Computed values

The recoil ejection of SO2 from the surface of oxygen-modified monolayer MoS<sub>2</sub> with 11.5 O per nm² (kick along the outward normal to the group SO2 as a whole, which has 2 S-O bonds to the surface and whose S lies 3.55 Å below the highest atom, 1.40 nm² cell at 0 K, one trajectory after a recoil of 2.747 eV, the departing fragment being the kicked atoms with any ligands that hung on them, less any that have broken away) was studied in r2SCAN molecular dynamics (remark: may be off, as the trajectory didn't conserve energy well), where its decelerating force on the departing fragment at 20.04 fs equals 3.04 eV/Å, its decelerating force on the departing fragment at 50.04 fs equals 1.13 eV/Å, its decelerating force on the departing fragment at 98.04 fs equals 0.87 eV/Å, its decelerating force on the departing fragment at 161.04 fs equals 0.92 eV/Å, its decelerating force on the departing fragment at 227.04 fs equals 0.88 eV/Å and its decelerating force on the departing fragment at 302.03 fs equals 0.58 eV/Å.
Within r2SCAN molecular dynamics, the recoil ejection of TiO3 from the surface of initially bare TiN(100), then modified (N replaced by O: 8.4 per nm²) (kick along the outward normal to the group TiO3 as a whole with ligands that it shared with its neighbours, which has 2 Ti-N and 12 O-Ti bonds to the surface and whose Ti lies 0.36 Å below the highest atom, 0.71 nm² cell at 0 K, one trajectory after a recoil of 23.21 eV, the departing fragment being the kicked atoms with any ligands that hung on them, less any that have broken away) is found to have a decelerating force on the departing fragment at 7.99 fs of 6.25 eV/Å, a decelerating force on the departing fragment at 16.32 fs of 6.96 eV/Å, a decelerating force on the departing fragment at 24.79 fs of 7.82 eV/Å, a decelerating force on the departing fragment at 34.92 fs of 7.67 eV/Å, a decelerating force on the departing fragment at 47.18 fs of 4.78 eV/Å and a decelerating force on the departing fragment at 60.99 fs of 4.54 eV/Å.
Within r2SCAN molecular dynamics, the recoil ejection of Al2Cl5 from the surface of hydroxylated α-Al2O3(0001), with 15.3 bridging OH per nm², then modified (OH replaced by Cl: 15.3 per nm²) (kick along the outward normal to the group Al2Cl5 as a whole, which has 2 Al-Cl bonds to the surface and whose Al lies 1.71 Å below the highest atom, 1.37 nm² cell at 0 K, one trajectory after a recoil of 3.395 eV, the departing fragment being the kicked atoms with any ligands that hung on them, less any that have broken away) is found to have a decelerating force on the departing fragment at 266.04 fs of 0.25 eV/Å, a decelerating force on the departing fragment at 317.03 fs of 0.34 eV/Å, a decelerating force on the departing fragment at 368.03 fs of 0.23 eV/Å, a decelerating force on the departing fragment at 425.03 fs of 0.72 eV/Å, a decelerating force on the departing fragment at 497.03 fs of 0.98 eV/Å and a decelerating force on the departing fragment at 617.02 fs of 0.57 eV/Å.
The recoil ejection of ZrF from the surface of fluorinated monoclinic ZrO<sub>2</sub>(-111) with 18.0 × 10¹⁴ F atoms/cm² (kick along the outward normal to the group ZrF as a whole, which has 3 Zr-O and 4 Zr-F bonds to the surface and whose Zr lies 1.80 Å below the highest atom, 1.33 nm² cell at 0 K, one trajectory after a recoil of 15.45 eV, the departing fragment being the kicked atoms with any ligands that hung on them, less any that have broken away) was studied in r2SCAN molecular dynamics, where its decelerating force on the departing fragment at 10.01 fs equals 3.82 eV/Å, its decelerating force on the departing fragment at 21.14 fs equals 4.71 eV/Å, its decelerating force on the departing fragment at 33.34 fs equals 5.21 eV/Å, its decelerating force on the departing fragment at 46.36 fs equals 5.46 eV/Å, its decelerating force on the departing fragment at 60.92 fs equals 2.20 eV/Å and its decelerating force on the departing fragment at 78.3 fs equals 1.25 eV/Å.
The recoil ejection of MgF from the surface of initially bare MgO(100), with O replaced by 2 F at 8.5 per nm² (kick along the outward normal to the group MgF as a whole with ligands that it shared with its neighbours, which has 3 Mg-F, 1 Mg-O and 1 F-Mg bonds to the surface and whose Mg is outermost, 1.41 nm² cell at 0 K, one trajectory after a recoil of 9.7 eV, the departing fragment being the kicked atoms with any ligands that hung on them, less any that have broken away) was studied in r2SCAN molecular dynamics, where its decelerating force on the departing fragment at 8.3 fs equals 3.36 eV/Å, its decelerating force on the departing fragment at 17.18 fs equals 3.62 eV/Å, its decelerating force on the departing fragment at 26.19 fs equals 3.41 eV/Å, its decelerating force on the departing fragment at 37.92 fs equals 3.10 eV/Å, its decelerating force on the departing fragment at 53.57 fs equals 2.89 eV/Å and its decelerating force on the departing fragment at 74.62 fs equals -0.22 eV/Å.
Within r2SCAN molecular dynamics, the recoil ejection of SiCl from the surface of β-Si<sub>3</sub>N<sub>4</sub>(0001) with 6.0 Cl per nm² and 6.0 NH per nm² (kick along the outward normal to the group SiCl as a whole, which has 3 Si-N bonds to the surface and whose Si lies 1.80 Å below the highest atom, 1.50 nm² cell at 0 K, one trajectory after a recoil of 33.22 eV, the departing fragment being the kicked atoms with any ligands that hung on them, less any that have broken away) is found to have a decelerating force on the departing fragment at 5.39 fs of 7.49 eV/Å, a decelerating force on the departing fragment at 10.87 fs of 9.02 eV/Å, a decelerating force on the departing fragment at 16.49 fs of 6.71 eV/Å, a decelerating force on the departing fragment at 23.2 fs of 4.04 eV/Å, a decelerating force on the departing fragment at 29.08 fs of 2.91 eV/Å and a decelerating force on the departing fragment at 36.12 fs of 3.07 eV/Å.
Within r2SCAN molecular dynamics, the recoil ejection of SiF3 from the surface of α-cristobalite SiO2(101) with 4.9 F per nm², then modified (O replaced by 2 F: 3.7 per nm²) (kick along the outward normal to the group SiF3 as a whole, which has 1 Si-O bond to the surface and whose Si lies 1.02 Å below the highest atom, 1.63 nm² cell at 0 K, one trajectory after a recoil of 10.96 eV, the departing fragment being the kicked atoms with any ligands that hung on them, less any that have broken away) is found to have a decelerating force on the departing fragment at 192.45 fs of -2.33 eV/Å and a decelerating force on the departing fragment at 240.45 fs of 0.65 eV/Å.
The recoil ejection of HfCl2 from the surface of amorphous HfO2 with 6.7 OH per nm², then modified (added HCl: 5.0 per nm²) (kick along the outward normal to the group HfCl2 as a whole, which has 4 Hf-O and 1 Hf-Cl bonds to the surface and whose Hf lies 1.85 Å below the highest atom, 1.19 nm² cell at 0 K, one trajectory after a recoil of 7.127 eV, the departing fragment being the kicked atoms with any ligands that hung on them, less any that have broken away) was studied in r2SCAN molecular dynamics (remark: may be off, as the trajectory didn't conserve energy well; a learned potential made the glass), where its decelerating force on the departing fragment at 391.3 fs equals -0.11 eV/Å, its decelerating force on the departing fragment at 488.8 fs equals -0.09 eV/Å and its decelerating force on the departing fragment at 581.8 fs equals -0.11 eV/Å.